{"formula": "SrRu2As2(100) slab", "sg": "I4/mmm", "case": "6.2 Å slab", "xc": "PBE", "work function [eV]": 3.9}
{"formula": "WMoSSe3", "sg": "P3m1", "case": "neutral molybdenum on the tungsten site, 24-atom cell, μi = μi(pure element)", "xc": "SevenNet-0 (machine-learned potential)", "remark": "doubtful: it includes the strain energy of another functional's geometry", "formation energy [eV]": -0.3}